When Cu3Mn [Pm-3m, no. 221] is calculated with r²SCAN, the largest atomic magnetic moment is 3.94 Bohr magnetons, the magnetisation μ_0M is 0.00 T, the absolute DOS spin polarization at E_F is 0.00 % and the energy gain of the FM state over the most stable alternative spin configuration is -58 meV per magnetic atom.

We ran r²SCAN on Cu6Sn5 [C2/c] and found that its D_calc is 8.33 g/cm^3, its energy relative to competing phases is 19 meV atom⁻¹, its cohesion energy is 3.59 eV atom⁻¹ and its DOS(E_F) is 0.30 per eV per atom. Experimentally, Cu6Sn5 (η, P63/mmc) has a density of 8.27 g/cm³.